Computed values

rhombohedral Hg$_{3}$Ga$_{2}$O$_{6}$ (R$\bar{3}$c, No. 167) | hybrid DFT (HSE06) | volume per atom: 19.2 A^3/atom